Simulation summary

Q: What does RPBE give for γ-MoC (P-6m2)?
A: The cell parameter a is 2.928 Å and the c lattice constant is 2.834 Å.
Experiment gives it a = 2.9 Å (γ, hexagonal).

Q: What does a mean-field microkinetic model on optB88-vdW//rev-vdW-DF2 (worse than guessing on published processes) give for thermal ALD of RuAl on Al-terminated RuAl(100) from Ru(acac)2(CO)2, then Al(N(CH3)2)3, then H2 (doses: 10 Pa for 2 s then 100 Pa for 10 s then 100 Pa for 10 s, with 5 s purges, acac: acetylacetonate) (remark: this model missed its lab check; the model has no sink for the precursor's carbon, so any that stays limits growth; saturation is unsure, as dense layers rebuild the surface; no growth of RuAl, with solid Al2O3 favoured; that may be false, as this functional puts deposition too far uphill; the co-reactant alone keeps depositing its own metal)?
A: The net growth per cycle (GPC) of Al at 300 °C is 0.00 atoms/nm² and the net growth per cycle (GPC) of Ru at 300 °C is 0.00 atoms/nm².

Task: estimate the rev-vdW-DF2 result for Re_5 cluster on 1L-WSe₂ (unreacted with the surface) (remark: the same calculation in r2SCAN+rVV10 missed its lab check).
Answer: energy of the heaped or upright form less the flat-lying form -1.98 eV

Task: estimate the DFT-r2SCAN result for cleavage on the (211) plane of ZrC (Fm-3m) (a cut that shares one atomic plane's atoms between the two sides, with C outermost on one side and Zr on the other) (remark: r2SCAN probably overstates the clean faces' magnetism; this cut was chosen for its relaxed work, and a flat one may break fewer bonds).
Answer: rigid decohesion energy at an opening of 0.15 Å 0.192 J/m2, rigid decohesion energy at an opening of 0.3 Å 0.676 J/m2, rigid decohesion energy at an opening of 0.45 Å 1.342 J/m2, rigid decohesion energy at an opening of 0.6 Å 2.102 J/m2, rigid decohesion energy at an opening of 0.71 Å 2.684 J/m2 and rigid decohesion energy at an opening of 0.8 Å 3.161 J/m2

Q: What does ωB97M-V/C-PCM//B3LYP-D4 give for the breaking of the Si-N bond of the SiN_x model cluster Si(NH₂)₃-N(SiH₃)₂ by the HF/H₃O⁺ pair in water (3 further explicit waters, etchant at 1 mol/L, its parts already together, associative path) (remark: this method missed its lab check; the change with temperature is unreliable; probably overstates the barrier, as another protonated group would leave first; ωB97M-V's Si-N barriers are far below those from measured etch rates)?
A: The log10 of the pseudo-first-order Eyring rate constant per bond in s⁻¹ at 80 °C and 1 mol/L preassociated etchant is -1.0.

Task: estimate the ωB97M-V/SMD//B3LYP-D4 result for HBr-mediated Ga–N bond scission in the GaN model cluster Ga(OH)₂(H₂O)-NH₂ in water (3 further explicit waters, etchant at 1 mol/L, its parts already together, a path on which the metal first binds the new group) (remark: this method missed its lab check; includes the metal's uptake of water; the metal may hold too few waters).
Answer: electronic complexation energy (reactant complex minus separated reactants) -82.3 kJ mol⁻¹, E_el(TS1, Ga-Br formation) − E_el(separated reactants) -77.9 kJ mol⁻¹, E_el(intermediate) − E_el(separated reactants) with the bond intact and a new non-H2O ligand on the metal -90.2 kJ mol⁻¹, electronic energy of the gallium–nitrogen bond cleavage transition state (TS2) referenced to the infinitely separated reactants -42.9 kJ mol⁻¹ and electronic energy of the product complex relative to the isolated reactants -94.6 kJ mol⁻¹

Q: What does RPBE//rev-vdW-DF2 give for SiI₃OC(CH₃)(CHC(CH₃)(O))(a) → SiI₂OC(CH₃)(CHC(CH₃)(O))(a) + I(a) on CoSi₂ (111) with Si termination (remark: a lower, chelated state may have been missed; the reactant is unbound in this method, so this means little)?
A: The intrinsic activation energy of the surface step, from the adsorbed reactant is 0.59 eV.

Q: What does DFT-r2SCAN give for Al-terminated CsCl-type NiAl(100) with 7.6 H atoms per nm², deposited at random and annealed (mean of 2 samples, 131 Å² surface cell)?
A: The mean Al–H bond distance across the interface between added atoms and substrate is 1.69 Å and the mean Ni–H bond distance across the interface between added atoms and substrate is 1.56 Å.

Task: estimate the DFT-r2SCAN result for F migration by the interstitial mechanism in wurtzite ZnO (P63mc) (path: the lowest for long-range travel within one plane, charge -1) (remark: a rival form or path lies close; not checked against measurements).
Answer: ΔV_m (> 0 if the migration barrier rises under compression) 1.4 Å^3, biaxial strain sensitivity of the activation energy for migration, (001) plane, tension positive -29 meV/%, (∂E_m/∂ε)_min over orientations, uniaxial stress along [100], tension positive -38 meV/% and max. dE_m/dε over orientations (uniaxial stress ∥ [100], tensile ε > 0) 21 meV/%

Task: estimate the rev-vdW-DF2 result for the splitting of SiH₃SiH₂SiH₂* into SiH₃SiH₂* and SiH₂* on the NbSi₂(101̄2) surface with silicon as the outermost layer.
Answer: Si···Si distance in the TS, breaking bond 2.73 Å, magnitude of the imaginary vibrational wavenumber at the saddle point, slab kept rigid 36 cm-1, q_ads(TS), net Bader charge -0.54 e and E_ZPE(TS) − E_ZPE(IS) -0.02 eV

Task: estimate the RPBE-D3//r2SCAN+rVV10 result for WCl₅ adsorbed on hydroxylated rutile SnO₂(110), with 4.7 terminal OH and 4.7 bridging OH per nm² (coverage 0.78 per nm², intact) (remark: not checked against measurements; the gap nearly closes, so it's sensitive to the cell and method; depends on the slab's thickness; a bond of the surface opens).
Answer: E_ads (negative for stable adsorption) -2.09 eV

Q: What does DFT-HSE06 give for the point defect La_Hf in monoclinic ordered Hf₀.₅Zr₀.₅O₂ (Pc) (polar orthorhombic phase, Hf and Zr in alternate (001) planes, charge 0, spin 1/2, about C1 symmetry, nucleus: O with 2 Hf at 2.13 to 2.20 Å, 1 Zr at 2.27 Å and 1 O at 2.28 Å, with the most spin) (remark: a lower, rearranged state exists; the defect's images may have set the spin's place)?
A: The spin-up minus spin-down p occupation in the atom's PAW sphere is 0.476 electrons.

Task: estimate the scalar-relativistic CCSD(T) result for an isolated Sb⁰–Re⁰ atom pair (lowest electronic state found, relative to the separate atoms) (remark: not checked against measurements; lacks spin-orbit coupling, which matters here).
Answer: pair potential V(r) at r = 1.1 Å 193.1 eV, pair potential V(r) at r = 1.2 Å 126.2 eV, pair potential V(r) at r = 1.3 Å 82.97 eV, pair potential V(r) at r = 1.4 Å 55.11 eV, pair potential V(r) at r = 1.5 Å 36.37 eV and pair potential V(r) at r = 1.6 Å 23.38 eV

Q: What does B2GP-PLYP-D3(BJ)//ωB97X-D3(BJ) give for gaseous Se(NEtMe)(OH) (name: (ethylmethylamido)(hydroxo)selenium) (remark: not checked against measurements; the ion is at best metastable)?
A: The adiabatic ionization potential is 7.63 eV.

Task: estimate the DFT-r2SCAN result for In_Zn at the (111) CTB in cubic ZnSe (F4̄3m) (a rotation twin, charge +1) (remark: not checked against measurements).
Answer: dopant segregation energy at the site closest to the fault plane, taken from the side of the polar fault with the lower dopant energy, negative values meaning segregation is favored -0.007 eV and minimum segregation energy over sites near the planar fault, for the side of the polar fault on which the defect has the lower energy, negative if bound to the fault -0.008 eV

Task: estimate the DFT-r2SCAN result for Cl at the fcc Cu Σ9 (114)[11̄0] symmetric tilt GB (substituting for Cu 1.0 Å from the boundary plane, one solute atom per 1.08 nm²) (remark: this method missed its lab check).
Answer: segregation energy relative to a substitutional site in bulk Cu (negative = favorable segregation) -0.46 eV